According to r²SCAN, an O atom (bonded to 1 In, 2 Ga and 1 Zn; 3.36 Å from the defect) at an O vacancy holding one H (charge -1; as H on metal; the missing O was bonded to 1 In, 2 Ga and 1 Zn; nearest metals Ga at 2.0 Å, Zn at 2.0 Å, Ga at 2.2 Å, In at 2.4 Å and Zn at 3.3 Å) in am-InGaZnO4 (remark: not checked against measurements; a learned potential made the glass; it may ionize in a larger cell; metals trap two of the electrons, and in HSE06 such forms are almost never as stable as charge +1; without the cell's charged background, about 0.2 eV higher per unit of positive charge; with the core hole its sign may differ) has an O 1s BE shift (initial state only) vs. mean O BE of the defect-free film of -0.41 eV and a defect-induced initial-state shift in the O 1s binding energy of the same atom of -0.15 eV.